First-principles data

According to PBE+D3(BJ), monoclinic SnPtS$_{4}$ (P2/m, no. 10) (-2.25% biaxial strain in the (001) plane, other dimensions held) (remark: without LO-TO splitting) has a highest zone-center phonon frequency of 340 cm⁻¹.

According to SevenNet-l3i5 (machine-learned potential), orthorhombic ReTeMoO$_{9}$ (Amm2, no. 38) (remark: without LO-TO splitting) has a highest zone-center phonon frequency of 937 cm⁻¹.

At the PBE+D3(BJ) level, ScSbSTe2 (R3m) (remark: without LO-TO splitting) shows a highest zone-center phonon frequency of 267 cm⁻¹.

At the GFN1-xTB (tight binding) level, Ga5AlPAs5 (Pm) (remark: without LO-TO splitting) shows a highest zone-center phonon frequency of 364 cm⁻¹.